Computed values

Task: estimate the RPA, on RPBE's structures result for the (10-10) surface of hexagonal Y$_{2}$Co$_{3}$Ru$_{3}$B$_{4}$ (P6/mmm) (sites: 1).
Answer: H adsorption energy (RPA) -1.02 eV

Task: estimate the r2SCAN+rVV10 result for the (102) surface of monoclinic Ca$_{3}$CuAg (P2$_{1}$/m).
Answer: surface energy σ 0.73 J m⁻²

Task: estimate the HSE result for monoclinic Ba$_{2}$GeP$_{2}$ (P2$_{1}$/c).
Answer: calculated min. direct gap 1.18 eV

Q: What does r²SCAN give for cubic LiMg$_{6}$GaO$_{8}$ (Fm-3m)?
A: The net magnetization is 0.00 μ_B/atom.